LiMg3Rh2 (Fd-3m) | r²SCAN | volume 16.2 Å³ per atom
CdSiN2 (Pmc21) | HSE06 | volume 11.8 Å³ per atom